the gas-phase protolysis AlF2I + HI → AlFI2 + HF by PBE0-D3(BJ)//ωB97X-D3(BJ) (remark: the same calculation in ωB97M-V missed its lab check on activation energies; the saddle lies below the separated products) => enthalpic barrier at 298 K from infinitely separated reactants along the singlet reaction path -14.3 kJ mol⁻¹